First-principles data

Compound	Symmetry	Case	Functional	Result
Sc2Co3Ga5	Ibam	-	r²SCAN	V/N 14.9 Å^3/atom
YZnGe	P6_3/mmc	(11-28) facet	r²SCAN	surface energy σ 1.30 J m-2
Ga2TeS2	I4_1md	-	r2SCAN with independent particles and HSE06's gap, at long wavelengths	static birefringence Δn (IPA) 0.016; index of refraction n(λ → ∞) at the independent-particle level 2.45
CdSbSe2Cl	C2/m	(0 0 1) facet	r2SCAN+rVV10	surface energy σ 0.29 J m-2